{"formula": "β-LiPb", "sg": "Pm-3m", "xc": "rMGGAC", "DOS within ~0.4 eV of E_F [states/eV per atom]": 0.325}